compound & case & method & remark & result \\
\hline
chd adsorbed on Ru(0001) precovered with 2.0 CH2CHCHCH2 per nm² & 1.02 nm² cell, chd: 1,3-cyclohexadiene & optB88-vdW//rev-vdW-DF2 & the same calculation in rev-vdW-DF2 missed its lab check on clean surfaces & adsorption energy (negative if bound) -1.93 eV; change in adsorption energy from the clean surface (positive if weaker) 0.36 eV \\
SiMeCl3 adsorbed on Si(111), with one H on each top Si atom & molecularly adsorbed at 0.87 per nm² & RPBE-D3//r2SCAN+rVV10 & not checked against measurements & adsorption energy (negative if bound) -0.30 eV \\
HI* on I-precovered Mo(321), 6.3 I nm⁻² & cell cross-section 1.11 nm^2 & RPBE//rev-vdW-DF2 & the same calculation in rev-vdW-DF2 missed its lab check on clean surfaces; an adsorbed state may be short-lived & adsorption energy (negative if bound) 0.22 eV; change in adsorption energy from the clean surface (positive if weaker) 0.64 eV \\
Rh(C2H4)2(acac) adsorbed on Rh(211) precovered with 11.2 H per nm² & 1.78 nm² cell, acac: acetylacetonate & rev-vdW-DF2 & this method missed its lab check on clean surfaces & adsorption energy (negative if bound) -1.99 eV; change in adsorption energy from the clean surface (positive if weaker) 0.77 eV \\
CH3 adsorbed on Si-terminated IrSi(011) (axes b < a < c) precovered with 4.4 PF3 per nm² & cell cross-section 1.57 nm^2 & optB88-vdW//rev-vdW-DF2 & the same calculation in rev-vdW-DF2 missed its lab check on clean surfaces & adsorption energy (negative if bound) -2.44 eV; change in adsorption energy from the clean surface (positive if weaker) 0.22 eV \\
CF4 on the (101) surface of α-cristobalite SiO2 carrying 4.9 F atoms per nm² & molecularly adsorbed at 0.61 per nm² & HSE06-D3//r2SCAN+rVV10 & not checked against measurements & adsorption energy (negative if bound) -0.15 eV \\
CH3CCH adsorbed on the Al/Ru-terminated RuAl(110) surface & - & RPBE//rev-vdW-DF2 & the same calculation in rev-vdW-DF2 missed its lab check & adsorption energy (negative if bound) -2.11 eV; formation energy (against CH4(g) and H2(g)) 2.86 eV \\
(CH3)3CNH2 adsorbate on Ir(111) precovered with acetylacetonate (acac) at an areal density of 3.1 nm⁻² & 1.61 nm² cell, acac: acetylacetonate & rev-vdW-DF2 & this method missed its lab check on clean surfaces; the layer rearranges into a higher form than its reference, and a lower one may exist; the layer has a lower arrangement that the search missed; the search may have missed a lower arrangement of the layer & adsorption energy (negative if bound) -0.44 eV \\
Sc(MeCp)3 adsorbed on Al/Sc-terminated Al3Sc(111) precovered with 15.3 Al per nm² & cell cross-section 2.03 nm^2 & RPBE//rev-vdW-DF2 & the same calculation in rev-vdW-DF2 missed its lab check on clean surfaces; the surface itself rearranges & adsorption energy (negative if bound) 0.01 eV; change in adsorption energy from the clean surface (positive if weaker) 0.15 eV \\
HNMe2 adsorbed on β-Si3N4(0001) with 6.0 Si-H and 6.0 NH per nm² & molecularly adsorbed at 0.67 per nm² & HSE06-D3//r2SCAN+rVV10 & not checked against measurements & adsorption energy (negative if bound) -0.54 eV \\
SiH3(NiPr2) adsorbed on the clean GaAs(110) surface & molecularly adsorbed at 0.74 per nm² & HSE06-D3//r2SCAN+rVV10 & the same calculation in r2SCAN+rVV10 missed its lab check & adsorption energy (negative if bound) -1.00 eV \\
HCl adsorbate on Si-terminated CoSi2(111) bearing 9.0 Cl atoms nm⁻² & cell cross-section 1.12 nm^2 & optB88-vdW//rev-vdW-DF2 & the same calculation in rev-vdW-DF2 missed its lab check on clean surfaces; the surface itself rearranges; may include a further rebuilding of the surface & adsorption energy (negative if bound) -0.22 eV; change in adsorption energy from the clean surface (positive if weaker) 0.03 eV \\
NH2/α-Al2O3(1-102) (clean surface) & molecularly adsorbed at 0.82 per nm² & ωB97M-V//r2SCAN+rVV10 & not checked against measurements & adsorption energy (negative if bound) -1.46 eV \\
SiHCl3 on the GaN(0001) surface with 3/4 ML OH and 1/4 ML H2O on the top Ga atoms & molecularly adsorbed at 0.95 per nm² & rev-vdW-DF2//r2SCAN+rVV10 & not checked against measurements; the slab has an unscreened polarization field; the surface is metastable, as it has a lower form; at best metastable, as a reacted form is lower in r2SCAN+rVV10 & adsorption energy (negative if bound) -0.34 eV \\